{"compound": "InSb₃Se₂Te₄", "space_group": "R3m", "method": "PBE+D3(BJ)", "cell volume per atom [A^3/atom]": 29.2}
{"compound": "SiC", "space_group": "R3m", "system": "under an applied pressure of 6 GPa", "method": "GFN1-xTB (tight binding)", "average DOS within approximately ±0.2 eV of the Fermi level [states/eV per atom]": 0.146}
{"compound": "MoSnS₃Se", "space_group": "P3m1", "method": "vdW-DF", "remark": "doubtful", "average DOS within approximately ±0.2 eV of the Fermi level [states/eV per atom]": 0.290}
{"compound": "c-Na₃SbS₄", "method": "r2SCAN+D3(BJ)", "theoretical direct gap Eg,dir [eV]": 2.449}
{"compound": "AsFeO₃", "space_group": "R3m", "method": "DFT (LDA)", "reciprocal of the direction-averaged inverse hole effective mass [mₑ]": 1.505, "max. atomic spin moment ms [Bohr magnetons]": 3.910}
{"compound": "Fe₂BiTiO₆", "space_group": "R3", "method": "SevenNet-0 (machine-learned potential)", "remark": "not the ground state", "lowest zone-center optical phonon frequency (negative if imaginary) [cm^-1]": 102.6}
{"compound": "ZnCoFe₂", "space_group": "P4/mmm", "method": "revPBE", "magnetic moment per atom [μB/atom]": 1.66}
{"compound": "Ni₄Co₂FeMn", "space_group": "C2/m", "system": "uniaxial [001] strain of -2.4%", "method": "DFT-PBEsol", "maximum first-shell bond length around manganese [Å]": 2.471, "average strain perpendicular to the loading direction [%]": 0.674}